Simulation summary

transition-state theory on ωB97M-V//PBE0-D3(BJ) with Lindemann falloff run on the gas-phase reaction W(CH3)6 → W(CH2)(CH3)4 + CH4 (remark: this method missed its lab check on main-group rates) finished: log10 of the rate constant in s⁻¹ (300 °C, in 100 Pa of N2) = 0.3
r2SCAN run on Al in Fm-3m, free-standing 1.27 nm diameter [100] nanowire, 32 atoms per repeat, 300 K, current along the wire, by projection on atomic spheres finished: share of the ballistic conductance (on the undercoordinated atoms) = 68.0 %
HSE06 + Boltzmann transport with a constant relaxation time run on α-calcium, structure optimized with r2SCAN (remark: the same calculation in r2SCAN missed its lab check on Hall coefficients for a constant mean free path) finished: ordinary weak-field Hall coefficient at 295 K (negative if electron-like) = -3.15 ×10⁻¹⁰ m³/C
dielectric-dependent range-separated hybrid r2SCAN run on Ti_W-V_Se defect pair in a free-standing 2H-WSe2 monolayer (remark: such values missed their lab check) finished: transition level above valence band (-1/-2) = 1.86 eV, transition level below conduction band (-1/-2) = 0.71 eV, transition level relative to the vacuum level (-1/-2) = -3.90 eV
HSE06 (relaxed in HSE06) + transition-state theory with r2SCAN prefactors run on interstitial hydrogen in amorphous indium gallium oxide (In:Ga = 1:1), site-averaged (remark: a learned potential made the glass; not checked against measurements; in r2SCAN it would probably ionise first at some sites) finished: log10 of the lowest-barrier hop's rate per second (charge -1, H moves among the metals, at 100 °C) = 2.2, log10 of the lowest-barrier hop's rate per second (charge -1, H moves among the metals, at 250 °C) = 5.4, log10 of the lowest-barrier hop's rate per second (charge -1, H moves among the metals, at 400 °C) = 7.1
HSE06 on r2SCAN geometries run on reduced-density amorphous InGaZnO4 (ρ = 5.53 g cm⁻³), O atom (bonded to 2 Ga and 1 Zn at 1.87 to 1.93 Å), pristine, quenched model 2 (remark: such values missed their lab check; a learned potential made the glass) finished: quadrupole coupling C_Q of ¹⁷O = 4.76 MHz
r2SCAN-D4//ωB97X-D3(BJ) run on gas-phase ion-pair formation e⁻ + SiH(NMe2)3 → Si(NMe2)3⁺ + H⁻ + e⁻ (remark: not checked against measurements) finished: thermochemical threshold energy at 0 K = 8.09 eV
dielectric-dependent range-separated hybrid r2SCAN run on Cr on Mo's site beside a vacancy of S in free-standing monolayer 2H-MoS2 finished: most stable charge with Fermi level in mid gap = 0.00 e, highest stable charge = 1 e, lowest stable charge = -1 e
ωB97M-V//PBE0-D3(BJ) run on gas-phase reaction [SrBr2]2 → 2 SrBr2 (remark: not checked against measurements) finished: dissociation enthalpy at 298 K = 224.0 kJ/mol, Gibbs energy of reaction at 298 K and 1 bar = 170 kJ/mol, Gibbs energy of reaction at 500 K and 1 bar = 130 kJ/mol, Gibbs energy of reaction at 700 K and 1 bar = 91 kJ/mol
HSE06 on r2SCAN geometries run on amorphous phase of In-Ga-Zn-O with 10:1:1 cation stoichiometry, O atom (bonded to 2 In and 1 Ga at 1.85 to 2.23 Å), pristine, quenched model 3 (remark: such values missed their lab check; a learned potential made the glass) finished: quadrupole coupling C_Q of ¹⁷O = 3.87 MHz
r2SCAN + dilute-defect thermodynamics with r2SCAN vibrations run on Pd2Al3 in P-3m1, #164, Al-site vacancy (VAl), Wyckoff site with 2 equivalent positions per conventional cell, oriented site-symmetry symbol 3m. (remark: this method missed its lab check on diffusion in compounds) finished: log10 of the equilibrium concentration per lattice site at 400 °C (stoichiometric crystal) = -17.5, log10 of the equilibrium concentration per lattice site at 400 °C (0.2 at.% excess Al) = -18.1, log10 of the equilibrium concentration per lattice site at 400 °C (0.2 at.% excess Pd) = -16.5
r2SCAN+rVV10 run on lanthanum-doped wurtzite ZnO (4.17% of the cation sites) with 2.08% compensating cation vacancies, unstressed, disorder represented by a single Zn45La2O48 quasirandom cell (remark: not checked against measurements) finished: lattice constant a = 3.236 Å, lattice constant c = 5.235 Å
optB88-vdW//rev-vdW-DF2 run on elementary step CoH(PF3)* → CoH* + PF3* on CoSi(100) with mixed Co/Si termination (remark: this method puts whole depositions too far uphill) finished: reaction energy (each species adsorbed separately) = 0.03 eV
r2SCAN+rVV10 run on t-HfO2 (001) slab in vacuum (P42/nmc, 7 cation layers), hkl relative to a 3.6 Å × 3.6 Å × 5.2 Å cell, unpassivated (remark: not checked against measurements; the k-mesh can miss a band edge) finished: ionisation energy (mean of both faces) = 7.68 eV, electron affinity (mean of both faces) = 3.47 eV, calculated band gap (counting any surface states) = 4.2 eV
r2SCAN run on cobalt disilicide in Fm-3m, #225, fluorite structure, uniaxial tension along [100], all other stress components relaxed (remark: run without spin, though a magnetic state lies lower at the highest stress; past the first instability in r2SCAN) finished: volume change (at 45% tensile strain) = 19.5 %, volume change (at 47.5% tensile strain) = 21.0 %, volume change (at 50% tensile strain) = 22.6 %, volume change (at 52.5% tensile strain) = 24.2 %, volume change (at 55% tensile strain) = 25.9 %, volume change (at 57.5% tensile strain) = 27.6 %
PBEsol on r2SCAN+rVV10 geometries run on CaTiO3 (perovskite, 8 f.u.) with 1 Y-for-Ti and 1 Ta-for-Ti substitutions, zero-stress geometry in P1, lowest-energy atomic arrangement found, axes chosen so that apc ≤ bpc ≤ cpc (remark: not checked against measurements) finished: mean Born effective charge of Ta along a = 7.67 e, mean Born effective charge of Ta along b = 7.90 e, mean Born effective charge of Ta along c = 6.27 e, mean Born effective charge of Y along a = 4.69 e, mean Born effective charge of Y along b = 4.74 e, mean Born effective charge of Y along c = 4.44 e